Computed values

Formula; Symmetry; Method; Result
RbKSiSe3; C2/m; HSE06; "calculated smallest direct band-gap energy E_g,dir 3.02 eV; calculated band-gap energy (incl. SOC) 2.88 eV"
SrEuNbVO6; P1; HSE06; calculated smallest direct band-gap energy E_g,dir 0.64 eV